r2SCAN gives cubic BaSrCaMoO6 (space group F-43m, No. 216) a me* of 0.96 m0.
r2SCAN gives cubic Ce6Mg23Si (space group Fm-3m, No. 225) an electric field gradient (EFG) Vzz at silicon nuclei of 0.00 ×10²¹ V/m².
r2SCAN predicts that hcp Zn has a 450 nm reflectance of 85 %, a 550 nm reflectance of 77 %, a 633 nm reflectance of 75 % and a 650 nm reflectance of 74 %.
r²SCAN+rVV10 shifted to the HSE06 gap gives orthorhombic SnO (space group Pmn21, No. 31) a computed blueshift of the absorption onset from the bandgap of 0.69 eV, an energy at which direct absorption first reaches 10 per micrometre of 3.02 eV, an α_dir(589 nm) of 0.00 per μm and an ideal solar cell efficiency for a 0.5 μm thick absorber with direct absorption only of 5.3 %.